{"compound": "adsorbate-free m-ZrO2(-111)", "system": "reaction Zr(SCH3)4* + 4 H* (on O) → Zr vacancy holding 4 H + Zr(SCH3)4(g) at a top Zr atom (originally bonded to 6 O), 1.33 nm² cell", "method": "HSE06-D3(BJ)//r2SCAN+rVV10", "remark": "not checked against measurements; a state may be metastable", "etch product desorption energy [eV]": 5.59}
{"compound": "ScF3(100) at its fivefold site", "system": "reaction ScI2* + F* → Sc vacancy + ScFI2(g) at a top Sc atom (originally bonded to 5 F), 1.62 nm² cell", "method": "HSE06-D3(BJ)//r2SCAN+rVV10", "remark": "not checked against measurements; a state may be metastable; includes a rearrangement of the surface; the vacancy's form may be peculiar to r2SCAN+rVV10", "etch product desorption energy [eV]": 6.10}
{"compound": "ZnF2 (110) surface", "system": "reaction Zn(CH3COO)2* → Zn vacancy + Zn(CH3COO)2(g) at a top Zn atom (originally bonded to 5 F), 1.65 nm² cell", "method": "RPBE//r2SCAN+rVV10", "remark": "not checked against measurements; a state may be metastable", "etch product desorption energy [eV]": 1.07}
{"compound": "sixfold-coordinated site on the α-AlF3 (01-12) surface", "system": "reaction Al(OiPr)3* → Al vacancy + Al(OiPr)3(g) at a top Al atom (originally bonded to 6 F), 1.92 nm² cell", "method": "RPBE//r2SCAN+rVV10", "remark": "not checked against measurements; a state may be metastable", "etch product desorption energy [eV]": 0.90}
{"compound": "fluorinated (111)-oriented slab of bixbyite In2O3 with 3.4 × 10¹⁴ fluorine atoms per cm²", "system": "reaction In(NH2)3* → In vacancy + In(NH2)3(g) at a top In atom (originally bonded to 3 O and 3 F), 1.78 nm² cell", "method": "ωB97M-V//r2SCAN+rVV10", "remark": "not checked against measurements", "etch product desorption energy [eV]": 5.97}
{"compound": "amorphous HfOF2", "system": "reaction Hf(PMe3)* + 4 F* → Hf vacancy + HfF4(PMe3)(g) at a top Hf atom (originally bonded to 6 F), 1.39 nm² cell", "method": "r2SCAN+rVV10", "remark": "not checked against measurements; one site of one small amorphous model", "etch product desorption energy [eV]": 3.26}
{"compound": "fluorinated anatase TiO2(101) (10.3 F nm⁻²)", "system": "reaction Ti(NMe2)* + 3 F* → Ti vacancy + TiF3(NMe2)(g) at a top Ti atom (originally bonded to 4 O and 2 F), 1.16 nm² cell", "method": "HSE06-D3(BJ)//r2SCAN+rVV10", "remark": "not checked against measurements", "etch product desorption energy [eV]": 4.15}
{"compound": "ZrF4(100) in the β phase", "system": "reaction Zr(CH3COO)4* → Zr vacancy + Zr(CH3COO)4(g) at a top Zr atom (originally bonded to 6 F), 1.54 nm² cell", "method": "HSE06-D3(BJ)//r2SCAN+rVV10", "remark": "not checked against measurements; a state may be metastable", "etch product desorption energy [eV]": 3.98}
{"compound": "SnF4 (001) surface", "system": "reaction Sn(CH3COO)2* + 2 F* → Sn vacancy + SnF2(CH3COO)2(g) at a top Sn atom (originally bonded to 6 F), 1.65 nm² cell", "method": "rev-vdW-DF2//r2SCAN+rVV10", "remark": "not checked against measurements", "etch product desorption energy [eV]": 2.91}
{"compound": "fluorinated bixbyite Y2O3(111), with 3.1 F per nm²", "system": "reaction Y(CO)* + 3 F* → Y vacancy + YF3(CO)(g) at a top Y atom (originally bonded to 3 O and 3 F), 1.94 nm² cell", "method": "r2SCAN+rVV10", "remark": "not checked against measurements; a state may be metastable", "etch product desorption energy [eV]": 8.41}
{"compound": "β-ZrF4(100) with one added ZrF4 unit", "system": "reaction Zr(HCOO)* + 3 F* → ZrF3(HCOO)(g) at the added Zr atom (originally bonded to 6 F), 1.54 nm² cell", "method": "rev-vdW-DF2//r2SCAN+rVV10", "remark": "not checked against measurements", "etch product desorption energy [eV]": 1.87}
{"compound": "CuBr (110) surface", "system": "reaction CuCl* → Cu vacancy + CuCl(g) at a top Cu atom (originally bonded to 3 Br), 1.78 nm² cell", "method": "HSE06-D3(BJ)//r2SCAN+rVV10", "remark": "not checked against measurements; the whole slab distorted, so it may not be the real surface", "etch product desorption energy [eV]": 3.10}
{"compound": "NiF2 (110) surface", "system": "reaction NiBr* + F* → Ni vacancy + NiFBr(g) at a top Ni atom (originally bonded to 5 F), 1.20 nm² cell", "method": "rev-vdW-DF2//r2SCAN+rVV10", "remark": "not checked against measurements; a state may be metastable; its electronic state is in doubt", "etch product desorption energy [eV]": 3.56}
{"compound": "CdF2(111)", "system": "reaction Cd(acac)* + F* → Cd vacancy + CdF(acac)(g) at a top Cd atom (originally bonded to 7 F), 1.50 nm² cell", "method": "r2SCAN+rVV10", "remark": "not checked against measurements", "etch product desorption energy [eV]": 4.45}
{"compound": "amorphous SiO2 at a free-OH density of 1.4 nm⁻²", "system": "reaction Si(hfac)4* + 4 H* (on O) → Si vacancy holding 4 H + Si(hfac)4(g) at a top Si atom (originally bonded to 4 O), 1.45 nm² cell", "method": "RPBE//r2SCAN+rVV10", "remark": "not checked against measurements; a state may be metastable; another Si also takes a fifth neighbour, which the equation doesn't show; crowded by its periodic images; one patch of a glass that a learned potential made; the site is in a strained three-membered ring; the surface is metastable, as it has a lower form", "etch product desorption energy [eV]": -1.18}
{"compound": "SrF2 (111) surface", "system": "reaction SrBr* + F* → Sr vacancy + SrFBr(g) at a top Sr atom (originally bonded to 7 F), 1.29 nm² cell", "method": "RPBE//r2SCAN+rVV10", "remark": "not checked against measurements", "etch product desorption energy [eV]": 4.74}